r2SCAN+rVV10 gives (OF2)(SF6) (space group Cm) a shear modulus of 3 GPa and a Young's modulus of 7 GPa.
r²SCAN predicts that BiInS3 (space group Pnma) has a shear modulus of 18 GPa and a Young's modulus of 47 GPa.
r²SCAN predicts that hexagonal Ta2Hf3Si3B (space group P63/mcm, No. 193) has a shear modulus of 138 GPa and a Young's modulus of 334 GPa.
r²SCAN gives Zn4Ta2O9 (space group P-3c1) a shear modulus of 57 GPa and a Young's modulus of 155 GPa.